According to harmonic transition-state theory on r2SCAN+rVV10//rev-vdW-DF2, adsorbed HF + adsorbed O → adsorbed OH + adsorbed F over Co(0001) (remark: the same calculation in rev-vdW-DF2 missed its lab check on barriers; a lower minimum lies just before the saddle) has a log10 of the forward reaction rate per site in s⁻¹ at unit coverages and 200 °C of 13.0, a log10 of the forward reaction rate per site in s⁻¹ at unit coverages and 300 °C of 13.1 and a log10 of the forward reaction rate per site in s⁻¹ at unit coverages and 400 °C of 13.1.
According to harmonic transition-state theory on r2SCAN+rVV10//rev-vdW-DF2, SiN(CH3)2(ads) + H(ads) → HN(CH3)2(ads) + Si(ads) on Si-terminated NiSi2(111) (remark: the same calculation in rev-vdW-DF2 missed its lab check on barriers; the saddle is only one stage's, and another may be higher; DFT didn't follow the whole path) has a log10 of the forward reaction rate per site in s⁻¹ at unit coverages and 200 °C of 2.9, a log10 of the forward reaction rate per site in s⁻¹ at unit coverages and 300 °C of 4.8, a log10 of the forward reaction rate per site in s⁻¹ at unit coverages and 400 °C of 6.2 and a log₁₀(k_−1/s⁻¹), reverse step, per site with θ = 1 for each reacting adsorbate, T = 300 °C of 6.5.
According to harmonic transition-state theory on optB88-vdW//rev-vdW-DF2, the CH2CHC(O)CHCC* + O* → CHCHC(O)CHCC* + OH* step on the (211) surface of Rh (remark: the same calculation in rev-vdW-DF2 missed its lab check on barriers) has a log10 of the forward reaction rate per site in s⁻¹ at unit coverages and 200 °C of 0.4, a log10 of the forward reaction rate per site in s⁻¹ at unit coverages and 300 °C of 2.5, a log10 of the forward reaction rate per site in s⁻¹ at unit coverages and 400 °C of 4.1 and a log₁₀(k_−1/s⁻¹), reverse step, per site with θ = 1 for each reacting adsorbate, T = 300 °C of 2.3.
At the harmonic transition-state theory on RPBE//rev-vdW-DF2 level, the reaction SiBr2I2* → SiBr2I* + I* on Si-terminated tetragonal MoSi2(112) (remark: an adsorbate has partly split) shows a log10(k1/s⁻¹), forward step, T = 200 °C of 9.8, a log10(k1/s⁻¹), forward step, T = 300 °C of 10.3 and a log10(k1/s⁻¹), forward step, T = 400 °C of 10.6.
According to harmonic transition-state theory on optB88-vdW//rev-vdW-DF2, the reaction MoNCl3* → MoNCl2* + Cl* on Mo/N-terminated β-Mo2N(001) (remark: the same calculation in rev-vdW-DF2 missed its lab check on barriers) has a log10(k1/s⁻¹), forward step, T = 200 °C of 11.0, a log10(k1/s⁻¹), forward step, T = 300 °C of 11.3, a log10(k1/s⁻¹), forward step, T = 400 °C of 11.6 and a log₁₀(k_−1/s⁻¹), reverse step, per site with θ = 1 for each reacting adsorbate, T = 300 °C of 12.0.
According to harmonic transition-state theory on optB88-vdW//rev-vdW-DF2, the reaction CH3NH* → CH3N* + H* on N-terminated ε-TaN(10-11) (remark: the same calculation in rev-vdW-DF2 missed its lab check on barriers) has a log10(k1/s⁻¹), forward step, T = 200 °C of 5.8, a log10(k1/s⁻¹), forward step, T = 300 °C of 7.1, a log10(k1/s⁻¹), forward step, T = 400 °C of 8.0 and a log₁₀(k_−1/s⁻¹), reverse step, per site with θ = 1 for each reacting adsorbate, T = 300 °C of -0.6.
According to harmonic transition-state theory on r2SCAN+rVV10//rev-vdW-DF2, the reaction Ti(CH3CH(CH2)CH3)(N(CH3)2)2Cl* → Ti(CH3C(CH2)CH3)(N(CH3)2)2Cl* + H* on Al-terminated γ-TiAl(110) (remark: the same calculation in rev-vdW-DF2 missed its lab check on barriers; the slab's lower magnetic state isn't used; further bonds break past the saddle) has a log10(k1/s⁻¹), forward step, T = 200 °C of 1.0, a log10(k1/s⁻¹), forward step, T = 300 °C of 3.1, a log10(k1/s⁻¹), forward step, T = 400 °C of 4.7 and a log₁₀(k_−1/s⁻¹), reverse step, per site with θ = 1 for each reacting adsorbate, T = 300 °C of 3.4.
According to harmonic transition-state theory on RPBE//rev-vdW-DF2, cyclo[C(CHCH)CHCHCHCH](ads) + O(ads) → cyclo[C(CHC)CHCHCHCH](ads) + OH(ads) on Ir(111) has a log10 of the forward reaction rate per site in s⁻¹ at unit coverages and 200 °C of -0.3, a log10 of the forward reaction rate per site in s⁻¹ at unit coverages and 300 °C of 2.1, a log10 of the forward reaction rate per site in s⁻¹ at unit coverages and 400 °C of 3.8 and a log₁₀(k_−1/s⁻¹), reverse step, per site with θ = 1 for each reacting adsorbate, T = 300 °C of 4.2.